SrCa2LaCo in P4/mmm
functional: r²SCAN
CIELAB lightness L*: 78
CIELAB a*: -1
CIELAB yellow-blue coordinate b*: 3
metric chroma C*_ab: 3

Rh3HoC in Pm-3m, #221
functional: r²SCAN
volume per atom: 14.2 Å³ per atom

MnCa2AsO6 in P21/m, #11
functional: r²SCAN+U
G-modulus: 88.8 GPa
E-modulus: 225 GPa
lateral contraction ratio ν: 0.27
ρ: 4.71 g cm⁻³
K: 160 GPa
universal anisotropy index A^U: 0.43

VSrNaF6 in P312, #149
functional: r²SCAN+U
average net Bader charge per Na atom: 0.90 e
average net Bader charge per Sr atom: 1.76 e
average net Bader charge per V atom: 2.13 e
average net Bader charge per F atom: -0.80 e